r²SCAN+D3(BJ) predicts that cyclododecasulfur (sulfur) (+1.6% biaxial strain in the (010) plane) has an energy relative to the unstrained structure of 0.510 meV atom⁻¹ and an average in-plane stress (tensile positive) of 0.333 GPa.
r2SCAN predicts that a 2D form of titanium disulfide (TiS₂) (+2% biaxial strain in its plane) has an energy relative to the unstrained structure of 7.653 meV atom⁻¹ and an average in-plane stress σ_2D (+ tensile, − compressive) of 1.929 N/m.